GaN (gallium nitride), Zn_Ga–Mn_Ga pair, charge 0, spin 3/2, about Cs symmetry, nucleus: Ga with 4 N at 1.94 to 1.95 Å, 3.22 Å from the atom with the most spin, mean of 2 alike by DD-PBE0 on HSE06 geometries (remark: the isotropic part lacks core polarization) → isotropic hf interaction constant a of ⁶⁹Ga 19.5 MHz, ⁶⁹Ga anisotropic hyperfine parameter b (A∥ = a + 2b) 1.65 MHz